First-principles data

Task: estimate the r2SCAN with HSE06 band edges result for a C-on-O substitution in barium antimonate [P-31m] (Δμ at the growth limit of lowest defect ΔH<sub>f</sub>).
Answer: formation energy with Fermi level at valence band top (charge +4) -2.62 eV, formation energy with Fermi level at valence band top (charge +3) -1.53 eV and formation energy with Fermi level at valence band top (charge +2) -0.49 eV

Task: estimate the r2SCAN with HSE06 band edges result for a Ti-on-Al substitution in BaAl<sub>2</sub>P<sub>4</sub>O<sub>14</sub> [P-1] (Δμ at the growth limit of lowest defect ΔH<sub>f</sub>).
Answer: formation energy with Fermi level at valence band top (charge 0) 0.74 eV

Q: What does r2SCAN with HSE06 band edges give for a Sn-on-Bi substitution in TaBi<sub>3</sub>O<sub>7</sub> [P-1] (Wyckoff 2i, x = 0.27, y = 0.54, z = 0.87, growth conditions giving the defect its lowest formation energy)?
A: The formation energy with Fermi level at valence band top (charge +1) is 0.26 eV.

Task: estimate the r2SCAN with HSE06 band edges result for a W-on-As substitution in barium arsenate [R-3m] (Δμ at the growth limit of lowest defect ΔH<sub>f</sub>).
Answer: formation energy with Fermi level at valence band top (charge +1) -3.37 eV, formation energy with Fermi level at valence band top (charge 0) 1.62 eV and formation energy with Fermi level at valence band top (charge -1) 6.86 eV